DFT results

Q: What does PET-OMat-S (machine-learned potential) give for trigonal Cr₂Si in P3̄m1, trigonal (-2.4% equibiaxial strain in (112̄0))?
A: The cell volume per atom is 11.6 Å3/atom.

Q: What does SevenNet-0 (machine-learned potential) give for MgSc2N2F2 in F-43m?
A: The cell volume per atom is 13.7 Å3/atom.